DFT results

hydrogenated amorphous SiC with 42 atomic percent hydrogen (simulated as Si40C44H60), one H2O molecule, solute at rest in its lowest-energy site in one amorphous cell, centred 2.12 Å from the nearest atom of the solute-free host, minimum solute–host separation r(H–H) = 1.82 Å by r²SCAN+rVV10 (remark: the glass is a bond-switching model) -> Bader charge of the molecule -0.03 e, longest bond length in the molecule 0.971 Å, largest displacement of an atom of the glass 0.18 Å, strain energy of the glass 0.06 eV
amorphous Ga2O3, one H2O molecule, at one cell's lowest site, centred 2.3 Å from the nearest atom of the undisturbed glass, closest contact H to O 1.68 Å, at rest by r²SCAN+rVV10 (remark: a learned potential made the glass; for the intact gas, which may also react with the glass) -> Bader charge of the molecule -0.01 e, longest bond length in the molecule 0.996 Å, largest displacement of an atom of the glass 0.49 Å, strain energy of the glass 0.55 eV
glassy Al2O3, one N2 molecule, most stable site in a single supercell, center 2.32 Å from the nearest unperturbed host atom, shortest guest–host distance d(N–Al) = 2.14 Å, static by r²SCAN+rVV10 (remark: a learned potential made the glass; for the intact gas, which may also react with the glass) -> Bader charge of the molecule -0.18 e, bond length in the molecule 1.112 Å, largest displacement of an atom of the glass 0.33 Å, strain energy of the glass 0.35 eV
amorphous Si4O5N2, one H2 molecule, at one cell's lowest site, centred 3.17 Å from the nearest atom of the undisturbed glass, closest contact H to O 2.89 Å, at rest by r²SCAN+rVV10 (remark: a learned potential made the glass) -> Bader charge of the molecule 0.00 e, bond length in the molecule 0.747 Å, largest displacement of an atom of the glass 0.01 Å, strain energy of the glass 0.00 eV